Simulation summary

PBEsol run on ordered Mg₀.₅Zn₀.₅O [R3m, No. 160] finished: cell volume per atom = 11.8 Å^3/atom
PBEsol run on Ag₂AlSbSe₄ [I4̄, No. 82] finished: cell volume per atom = 26.9 Å^3/atom